Formula & Symmetry & Method & Result \\
\hline
thallium monoselenide (TlSe) & Pm-3m, no. 221 & DFT (r2SCAN) & net magnetic moment 0.00 μB per atom \\
YBi2Se4Cl & C2/m & r2SCAN+rVV10 & volume 27.2 Å³ per atom \\
PtMgAs & F-43m, no. 216 & DFT (PBEsol) & volume 18.4 Å³ per atom \\
AuLu$_2$ & Pnma, no. 62 & DFT (r2SCAN) & formation energy -0.71 eV per atom \\
Os$_4$CeP$_{12}$ & Im-3, no. 204 & DFT (PBEsol) & mean linear thermal expansion at 300 K in the full quasi-harmonic approximation by PBEsol 5.9 10⁻⁶/K; share of the other modes' expansion at 300 K that stiffening modes cancel, by PBEsol 0.0 % \\
KICl2 & Pnnm & DFT (r2SCAN) & electronic permittivity by r2SCAN 3.11 \\
Mg$_4$CuAsS$_3$ & P3m1, no. 156 & a calculation of effective masses (r2SCAN on HSE06's structure, without spin-orbit coupling) & mean hole mass 0.33 mₑ; density-of-states mass of the electrons 0.19 mₑ; electron mass in the lightest direction 0.16 mₑ; electron mass in the heaviest direction 0.33 mₑ; electrons' distance to the next band at their edge 0.82 eV; density-of-states mass of the holes 1.24 mₑ \\
Cu$_2$LiRbCl$_4$ & I222, no. 23 & DFT (r2SCAN) & electronic permittivity by r2SCAN 3.03 \\